Calculations on RaSr2Hg6As6 (P-31m) (on the lattice of RaSr2Cd6As6) with PBEsol yield a near-Fermi-level density of states (DOS, window half-width ≈ 0.4 eV) of 0.087 states/eV per atom.